| Crystal | Symmetry | System | Functional | Remark | Formation energy E_f [eV] |
|---|---|---|---|---|---|
| CaTlSbCl6 | P312, #149 | neutral antimony interstitial (Sb_i), 27-atom supercell, referenced to the pure elements | DFT-PBEsol | - | 2.16 |
| Cd5Sn3Se8 | R-3m | neutral Sn-on-Cd antisite (site 2 of 3), 32-atom cell, from the pure elements | DFT-r2SCAN | - | 0.52 |
| Ga4AlAs3Sb2 | Cm, #8 | neutral aluminum interstitial (Al_i), 30-atom supercell, referenced to the pure elements | DFT-PBEsol | doubtful | 2.28 |
| CoCrFeO4 | Imma | neutral O interstitial, 28-atom cell, from the pure elements | DFT-HSE06 | not the ground state; doubtful: it includes the strain energy of another functional's geometry | 2.58 |
| Hf3ZrS7Te | Pm, #6 | neutral hydrogen interstitial (H_i), 24-atom supercell, referenced to the pure elements | HSE06+D3(BJ) | doubtful: it includes the strain energy of another functional's geometry | 0.95 |
| In2Al2PSb3 | P-4m2 | neutral Sb-on-P antisite, 32-atom cell, from the pure elements | DFT-PBEsol | - | 0.21 |
| In2Ga4PAs5 | P3m1, #156 | neutral gallium monovacancy (V_Ga) (site 4 of 4), 36-atom supercell, referenced to the pure elements | DFT-r2SCAN | - | 2.64 |
| LaCuAlSi2 | I-4m2 | neutral Al vacancy, 25-atom cell, from the pure elements | DFT-r2SCAN | - | 0.56 |
| MgPt2Al | I4/mmm | neutral Al vacancy, 32-atom cell, from the pure elements | DFT-PBEsol | - | 2.00 |
| LiSrCuF6 | P312, #149 | neutral helium interstitial (He_i), 27-atom supercell, referenced to the pure elements | DFT-r2SCAN | - | 0.34 |
| CaLa3Ti4O12 | Pm, #6 | neutral oxygen monovacancy (V_O) (site 6 of 8), 40-atom supercell, referenced to the pure elements | MACE-MPA-0 (machine-learned potential) | - | 6.25 |
| Ba2AuTe2F2 | P-4m2, #115 | neutral barium monovacancy (V_Ba), 28-atom supercell, referenced to the pure elements | DFT (LDA) | doubtful: it includes the strain energy of another functional's geometry | 6.38 |
| TaCrP | P31m, #157 | neutral oxygen interstitial (O_i), 27-atom supercell, referenced to the pure elements | r2SCAN+rVV10 | doubtful: it includes the strain energy of another functional's geometry | -0.85 |
| CaMg6In4 | P-6m2, #187 | neutral indium monovacancy (V_In) (6-fold site), 33-atom supercell, referenced to the pure elements | SCAN+rVV10 | doubtful: it includes the strain energy of another functional's geometry | 1.22 |
| ZrIn2Ga | P4/mmm, #123 | neutral gallium monovacancy (V_Ga), 32-atom supercell, referenced to the pure elements | r2SCAN+SOC | doubtful: it includes the strain energy of another functional's geometry | 0.63 |
| HfTa2Nb2 | R-3m, #166 | neutral antisite tantalum on the hafnium sublattice (Ta_Hf), 35-atom supercell, referenced to the pure elements | r2SCAN+SOC | - | -0.18 |
| TlMnAlF6 | P312, #149 | neutral oxygen interstitial (O_i), 27-atom supercell, referenced to the pure elements | r2SCAN+rVV10 | - | 0.69 |
| Nb2VW | P4/mmm | neutral Nb vacancy, 32-atom cell, from the pure elements | DFT-PBEsol | not the ground state; doubtful | 4.06 |
| CrIr3 | Pmmn | neutral Ir vacancy (site 2 of 2), 32-atom cell, Cr-rich | PET-OMat-S (machine-learned potential) | - | 2.21 |
| Zr2MoSi6 | C222, #21 | neutral zirconium monovacancy (V_Zr), 36-atom supercell, referenced to the pure elements | PET-MAD-S 1.6 (machine-learned potential) | - | 4.16 |
| Zr2S3Te | C2/m, #12 | neutral tellurium monovacancy (V_Te), 36-atom supercell, referenced to the pure elements | r2SCAN+D3(BJ) | - | 2.48 |
| LaIrPdGa2 | P4/nmm, #129 | neutral palladium monovacancy (V_Pd), 30-atom supercell, referenced to the pure elements | DFT-r2SCAN | - | 1.56 |
| Be3Nb | R-3m, #166 | neutral niobium monovacancy (V_Nb) (16-fold site), Nb-rich limit, 48-atom supercell | DFT-HSE06 | doubtful: it includes the strain energy of another functional's geometry | 4.23 |
| Ge15Si | Cm, #8 | neutral silicon monovacancy (V_Si), Ge-rich limit, 64-atom supercell | SOGGA11 | doubtful: it includes the strain energy of another functional's geometry | 1.86 |
| Mo4NiCuAl10 | Pmmm, #47 | neutral antisite molybdenum on the aluminum sublattice (Mo_Al) (next to 8 Al and 4 Mo), 32-atom supercell, referenced to the pure elements | DFT-PBEsol | - | 1.29 |
| Sr8AuAs5 | I-4, #82 | neutral arsenic interstitial (As_i), 28-atom supercell, referenced to the pure elements | TM | doubtful: it includes the strain energy of another functional's geometry | -0.11 |
| WMo3SSe7 | P3m1, #156 | neutral antisite molybdenum on the selenium sublattice (Mo_Se) (site 3 of 7), 36-atom supercell, referenced to the pure elements | r2SCAN+rVV10 | - | 4.85 |
| Sr2Mg2Sb3 | P-1, #2 | neutral magnesium monovacancy (V_Mg) (site 2 of 2), 28-atom supercell, referenced to the pure elements | DFT-r2SCAN | - | 2.47 |
| Ir2CoAl3 | P4/mmm, #123 | neutral antisite cobalt on the iridium sublattice (Co_Ir), 24-atom supercell, referenced to the pure elements | r2SCAN-L | doubtful: it includes the strain energy of another functional's geometry | 0.88 |
| Fe2PdAl2B2 | Cmmm, #65 | neutral antisite iron on the aluminum sublattice (Fe_Al), 35-atom supercell, referenced to the pure elements | DFT-r2SCAN | doubtful: it includes the strain energy of another functional's geometry | 0.88 |
| RbH4VO2F4 | C2/c, #15 | neutral hydrogen monovacancy (v_H) (site 1 of 2), 24-atom supercell, referenced to the pure elements | DFT-PBEsol | - | 0.66 |
| Ti12PtIn3 | P4/mmm | neutral Ti vacancy (site 4 of 5), 32-atom cell, from the pure elements | SG4 | doubtful: it includes the strain energy of another functional's geometry | 1.91 |